Computed values

The (10-10) surface of wurtzite GaN (P63mc) (5.5 Å film) was studied in DFT (r2SCAN) (remark: doubtful: it includes the strain energy of another functional's geometry), where its E_surf equals 1.73 J m-2.